The band of the bend of OH bonded to Si (mixed with the Si-O stretch of OH bonded to Si; bend of CH bonded to two C and Hf; one mode per cell) at the reacting site after the step O-H* + HfCp2Me2 → O-Hf(C5H5)2Me* + CH4 on (101) surface of α-cristobalite SiO2 with 4.9 Q³ silanols/nm² (1.6 nm² cell) was studied in rev-vdW-DF2 (remark: not checked against measurements; the product may have lower forms), where its IR intensity per cell from the dynamic dipole normal to the surface equals 130 km/mol.